Within r²SCAN, La$_{2}$ScAlO$_{6}$ (P4/mmm, #123) is found to have an average volume per atom of 12 Å³ per atom.
Within Tersoff (force field), diamond cubic silicon is found to have a shear sound speed (polycrystalline) of 4.712 km/s and a Debye temperature derived from elastic moduli of 575.1 K. In the lab, it shows a transverse speed of sound of 5.34 km/s and a Debye temperature of 647 K.
cubic Laves phase MgCu$_{2}$ was studied in PBEsol, where its average DOS within approximately ±0.2 eV of the Fermi level equals 0.408 states/eV per atom.
Within GFN1-xTB (tight binding), HfPbSi$_{4}$N$_{8}$ (Pm, #6) is found to have a calculated min. direct gap of 1.357 eV.
α-NiS (P63/mmc) was studied in LDA (remark: doubtful), where its avg. Fermi velocity v$_{F}$ equals 3.584 10⁵ m/s.
Within PET-OMat-S (machine-learned potential), CuIn$_{2}$ (Fm$\bar{3}$m, #225) is found to have a lowest zone-centre optic mode frequency (negative when imaginary) of 111.7 cm^-1.
Within PBE, TaTiPd2Si4 (Pm) (at 10 GPa) is found to have an average DOS within approximately ±0.2 eV of the Fermi level of 0.406 states/eV per atom.
Within PBE, SrCaZr$_{2}$O$_{6}$ (I$\bar{4}$2m, #121) is found to have a lattice parameter a of 5.737 Å, a c-axis length of 8.335 Å, a mass per unit volume of 4.917 g/cm^3 and a mean distance to the closest neighbouring atom of 2.186 Å.
Within PBEsol, Li$_{4}$Na$_{2}$HgPb (P4/mmm, #123) (+1.6% biaxial strain in the (001) plane, other dimensions held) is found to have an average DOS within approximately ±0.2 eV of the Fermi level of 0.424 states/eV per atom, an energy difference ΔE with respect to the unstrained lattice of 1.436 meV/atom and a mean biaxial stress (tension positive) of 0.767 GPa.
Within MACE-MPA-0 (machine-learned potential), Mn$_{4}$Se$_{3}$Te (Pmm2, #25) (remark: without LO-TO splitting) is found to have a highest optical phonon frequency at Γ of 174 cm^-1.
Within PBEsol, In2NP (P-6m2) is found to have an avg. Fermi velocity v$_{F}$ of 2.301 10⁵ m/s.
1T-hafnium diselenide (-0.5% biaxial strain in the (0001) plane) was studied in PBE+D3(BJ), where its lowest zone-centre optic mode frequency (negative when imaginary) equals 98.92 cm^-1.
BiSbTe$_{3}$ (R$\bar{3}$m, #166) (+3% uniaxial strain along [1-100]) was studied in PBE+D3(BJ), where its average volume per atom equals 33 Å³ per atom.
Ga6PAs5 (P3m1) was studied in HSE06@PBE, where its calculated min. direct gap equals 1.062 eV.
Bi$_{3}$SbTe$_{6}$ (Pm, #6) was studied in PBE+D3(BJ), where its average volume per atom equals 33 Å³ per atom.
Within PBEsol, SrAg$_{2}$As$_{2}$ (P4/nmm, #129) (on the lattice of SrPt2As2) is found to have a calculated E$_{g}$ of 0.0 eV.
Within CHGNet 0.3.0 (machine-learned potential), Li$_{2}$TaNbO$_{6}$ (R$\bar{3}$, #148) (at 3 GPa) is found to have an average volume per atom of 11 Å³ per atom.
Within PBEsol, MgCdGe2P4 (I-4) (-1.2% biaxial strain in the (001) plane) (remark: doubtful: the result may have an error that comes from the set-up or the analysis) is found to have a directionally averaged hole effective mass (harmonic mean) of 0.280 m_e.
Zr$_{4}$AlN$_{3}$ (P6$_{3}$/mmc, #194) (at 10 GPa) was studied in PET-OMAD-S (machine-learned potential), where its average volume per atom equals 13 Å³ per atom.
GaBN2 (P-4m2) was studied in r²SCAN, where its mass per unit volume equals 5.348 g/cm^3, its mean distance to the closest neighbouring atom equals 1.708 Å, its lattice parameter a equals 2.824 Å, its c-axis length equals 4.227 Å and its ⟨d⟩ from the N site to its 4 NNs equals 1.772 Å.
Within PBEsol, SnHgSeTe (Pmm2, #25) (+4.5% uniaxial strain along [010]) is found to have an average DOS within approximately ±0.2 eV of the Fermi level of 0.255 states/eV per atom, an avg. Fermi velocity v$_{F}$ of 7.480 10⁵ m/s and a uniaxial stress (tension positive) of 3.389 GPa.
Within PBE, GaAl$_{3}$O$_{6}$ (R3, #146) (-2% uniaxial strain along [0001]) is found to have a lattice parameter a of 4.892 Å, a c-axis length of 12.98 Å, a mass per unit volume of 4.569 g/cm^3, a mean distance to the closest neighbouring atom of 1.882 Å, a shortest Al–neighbor distance in the first coordination shell of 1.875 Å and a longest Al bond length in the first coordination shell of 1.992 Å.
strontium hydride fluoride (F$\bar{4}$3m, #216) (+0.75% biaxial strain in the (001) plane) was studied in PET-OMAD-S+D3(BJ) (machine-learned potential), where its energy difference ΔE with respect to the unstrained lattice equals 0.542 meV/atom and its mean biaxial stress (tension positive) equals 0.738 GPa.
Within PET-MAD-S 1.6 (machine-learned potential), RuZr$_{2}$NbN$_{4}$ (Cmmm, #65) is found to have an incompressibility of 254 GPa.